First-principles data

Task: estimate the HISS result for complex of one oxygen vacancy and 2 fluorine atoms near the a-Al2O3/a-InGaZn4O7 interface (at a depth of 0.2 Å in amorphous InGaZn4O7 from interface 2) (remark: one site in one model; a lower structure may be missing; not checked against measurements).
Answer: energy change on passivation, atoms exchanged with F2 molecules, Fermi level at midgap of amorphous InGaZn4O7 (negative if exothermic) -6.38 eV and ΔE for passivation by 2 HF with H2 released, negative if exothermic, E_F at mid-gap of a-InGaZn4O7 -0.30 eV

Task: estimate the r2SCAN-D4//PBE0-D3(BJ) result for the gas-phase reaction Si(NEt2)(OMe)3 → Si(OMe)3 + NEt2 (remark: not checked against measurements).
Answer: enthalpy of bond dissociation at 298 K 385.1 kJ/mol

Task: estimate the r2SCAN meta-GGA result for a Zn atom (bonded to 3 O; to 4 O without the defect; 1.65 Å from the defect) at an O vacancy (charge 0; the missing O was bonded to 2 In and 2 Zn; nearest metals Zn at 1.7 Å, In at 1.9 Å, In at 2.1 Å, Zn at 2.6 Å and Zn at 3.2 Å) in a-InGaZnO4 (cooling rate 270 K/ps) (remark: not checked against measurements; a learned potential made the glass; with the core hole its sign may differ).
Answer: initial-state Zn 1s binding energy relative to the average for zinc in the defect-free film 0.99 eV and initial-state ΔBE(Zn 1s) vs. the same atom without the defect 0.89 eV

Task: estimate the GGA-PBEsol result for Sc4Ir7Si6 (Im-3m) (r2SCAN structure).
Answer: ρ₀λ product (constant mean free path approximation) 22.4 ×10⁻¹⁶ Ω m²